OsAl (space group Pm-3m), V_Al center
functional: RPBE + dilute-defect thermodynamics
remark: the same calculation in r2SCAN missed its lab check on diffusion in compounds; uses lower magnetic states in which it wasn't relaxed
effective formation energy at 300 °C in the stoichiometric crystal: 3.18 eV
Arrhenius formation energy at 300 °C in Al-rich material (0.2 at.% excess Al): 3.69 eV
Arrhenius formation energy at 300 °C in Os-rich material (0.2 at.% excess Os): 2.66 eV

α-AlF3(01-12), 5c site, reaction AlBr* + F* + SiBr4(g) → AlBr2* + SiFBr3(g) at a top Al atom (originally bonded to 5 F), 1.92 nm² cell
functional: r²SCAN+rVV10
remark: not checked against measurements; a state may be metastable
ΔE of ligand uptake: 0.03 eV

transition state in the aqueous cleavage of the Ge-Ge bond of GeH(GeH3)2-GeH3 (a cluster model of germanium) by HF2⁻, 3 further explicit waters, etchant at 1 mol/L, direct path with no adduct; at this point: Ge-F forms, Ge-Ge breaks and H transfer
functional: B3LYP-D4/C-PCM
Ge–Ge_LG distance (LG: leaving group): 3.150 angstrom
absolute value of the imaginary frequency: 50 cm⁻¹
interatomic distance r(Ge-F) for the developing bond: 1.926 angstrom
angle between the forming bond and the leaving-group bond: 178 °

free pair of neutral arsenic and bromine atoms, lowest electronic state found, classical scattering by the repulsive part of the potential, Br striking As at rest, by laboratory energy
functional: scalar-relativistic r²SCAN
remark: not checked against measurements
Sn(E = 207 eV): 436 eV Å²
Sn(E = 620 eV): 796 eV Å²
Sn(E = 2067 eV): 1460 eV Å²
Sn(E = 6200 eV): 2280 eV Å²